DFT results

1. Nd2BiN(110) slab (space group P4/nmm), terminated by a half layer of Nd, with NdBiN beneath: r2SCAN+rVV10 outward displacement of the outermost Nd atoms relative to the slab centre -0.31 Å
2. Cu2AuPSe4(001) slab (space group I-42m), terminated by a half layer of Cu, with 2 Se beneath: DFT-r2SCAN outward displacement of the outermost Cu atoms relative to the slab centre -1.16 Å
3. Co3Ga2Ge(110) slab (space group Cmmm), terminated by a half layer of Ge, with Co beneath: DFT-r2SCAN outward displacement of the outermost Ge atoms relative to the slab centre -0.15 Å
4. LaIr5(11-20) slab (space group P6/mmm), terminated by a half layer of Ir, with LaIr3 beneath: DFT-r2SCAN outward displacement of the outermost Ir atoms relative to the slab centre -0.20 Å
5. AgCuS(001) slab (space group Pnma), S-terminated, with Ag beneath: DFT-r2SCAN outward displacement of the outermost S atoms relative to the slab centre 0.10 Å
6. Cd4BeS5(100) slab (space group I-4), S-terminated, with Cd and Cd beneath: DFT-r2SCAN outward displacement of the outermost S atoms relative to the slab centre 0.21 Å
7. In3Se2S2 (space group C2/m), (100) surface, ending in S over In: r2SCAN+rVV10 outward displacement of the outermost S atoms relative to the slab centre 0.00 Å
8. Th2Tl(211) slab (space group I4/mcm), Tl-terminated, with Th beneath: DFT-r2SCAN outward displacement of the outermost Tl atoms relative to the slab centre 0.12 Å
9. C15 YIr2 (space group Fd-3m), (100) surface, ending in half a plane of Ir over Y: DFT-r2SCAN outward displacement of the outermost Ir atoms relative to the slab centre -0.20 Å
10. Sr2CaSnTe4 (space group P2/m), (001) surface, ending in half a plane of SrSn over 2 Te: r2SCAN+rVV10 outward displacement of the outermost Sr atoms relative to the slab centre -0.40 Å, outward displacement of the outermost Sn atoms relative to the slab centre -0.47 Å
11. Cs4Zn3F10(001) slab (space group Cmce), terminated by a half layer of F, with Zn beneath: DFT-r2SCAN outward displacement of the outermost F atoms relative to the slab centre -0.28 Å
12. LaFe2P2 (space group I4/mmm), (101) surface, ending in P over Fe: DFT-r2SCAN outward displacement of the outermost P atoms relative to the slab centre -0.01 Å
13. Ca3Ga2N4(101) slab (space group C2/c), Ga-terminated, with N beneath: DFT-r2SCAN outward displacement of the outermost Ga atoms relative to the slab centre -0.41 Å
14. beta-VO(SO4) (space group Pnma), (011) facet, terminated by a half layer of O, with S, a half layer of O and 2 O beneath: r2SCAN+U outward displacement of the outermost O atoms relative to the slab centre -0.05 Å
15. MnInO3(10-11) slab (space group P6_3/mmc), terminated by a half layer of In, with 2 O beneath: r2SCAN+U outward displacement of the outermost In atoms relative to the slab centre -0.51 Å
16. Ti2O3 (space group Immm), (103) surface, ending in TiO over O: r2SCAN+U outward displacement of the outermost Ti atoms relative to the slab centre -0.14 Å, outward displacement of the outermost O atoms relative to the slab centre 0.10 Å
17. MgTi4N5(010) slab (space group Immm), MgTi4N5-terminated, with MgTi4N5 beneath: DFT-r2SCAN outward displacement of the outermost Mg atoms relative to the slab centre 0.09 Å, outward displacement of the outermost Ti atoms relative to the slab centre -0.12 Å, outward displacement of the outermost N atoms relative to the slab centre 0.03 Å
18. CaIn2(10-12) slab (space group P6_3/mmc), In-terminated, with In and 2 Ca beneath: DFT-r2SCAN outward displacement of the outermost In atoms relative to the slab centre -0.49 Å
19. MgSc2S4 thiospinel(111) slab, terminated by a half layer of Sc, with Mg beneath: DFT-r2SCAN outward displacement of the outermost Sc atoms relative to the slab centre -0.41 Å
20. Nb2MoRh(100) slab (space group P4/mmm), terminated by a half layer of MoRh, with 2 Nb beneath: DFT-r2SCAN outward displacement of the outermost Mo atoms relative to the slab centre -0.24 Å, outward displacement of the outermost Rh atoms relative to the slab centre -0.33 Å
21. BaMn2Sn2(101) slab (space group I4/mmm), Sn-terminated, with Mn beneath: DFT-r2SCAN outward displacement of the outermost Sn atoms relative to the slab centre 0.00 Å
22. β-Sn2P2O7(010) slab, Sn-terminated, with O beneath: DFT-r2SCAN outward displacement of the outermost Sn atoms relative to the slab centre -0.45 Å
23. Ti3VC2 (space group Imma), (011) surface, ending in C over 2 Ti: DFT-r2SCAN outward displacement of the outermost C atoms relative to the slab centre -1.05 Å
24. FeB-type EuCu(100) slab, Eu-terminated, with Cu beneath: DFT-r2SCAN outward displacement of the outermost Eu atoms relative to the slab centre -0.12 Å
25. TiTaC2(110) slab (space group P4/mmm), TiTaC2-terminated, with TiTaC2 beneath: DFT-r2SCAN outward displacement of the outermost Ti atoms relative to the slab centre -0.11 Å, outward displacement of the outermost C atoms relative to the slab centre 0.03 Å, outward displacement of the outermost Ta atoms relative to the slab centre -0.12 Å
26. langasite-type Ba3Zn3(TeO6)(PO4)2(10-10) slab, O-terminated, with Ba beneath: DFT-r2SCAN outward displacement of the outermost O atoms relative to the slab centre -0.06 Å
27. C8H6Br2Cl2CuN4(011) slab (space group P2_1/c), Cl-terminated, with N, a half layer of C2H2, C, Cl and C beneath: r2SCAN+rVV10 outward displacement of the outermost Cl atoms relative to the slab centre -0.10 Å
28. Ba3CaRuO6(11-20) slab (space group R-3c), terminated by 2 Ba, with 2 O beneath: DFT-r2SCAN (remark: The ionisation energy lies outside the usual range, so it may be wrong) outward displacement of the outermost Ba atoms relative to the slab centre -0.19 Å
29. Tutton's salt Cs2Fe(SO4)2·6H2O(10-2) slab, terminated by H (out of OH), with O, 2 H, H, O (out of OH) and OH beneath: r2SCAN+U outward displacement of the outermost H atoms relative to the slab centre 0.20 Å
30. NiV2O6·4H2O(001) slab (space group C2/c), H-terminated, with O (out of VO2H2), O, VOH2 (out of VO2H2) and 2 O beneath: r2SCAN+U outward displacement of the outermost H atoms relative to the slab centre -0.31 Å
31. ZrRhSi(001) slab (space group Pnma), Zr-terminated, with Si beneath: DFT-r2SCAN outward displacement of the outermost Zr atoms relative to the slab centre -0.22 Å
32. Ta2O5(110) slab (space group Pmmn), O-terminated, with TaO beneath: DFT-r2SCAN outward displacement of the outermost O atoms relative to the slab centre -0.12 Å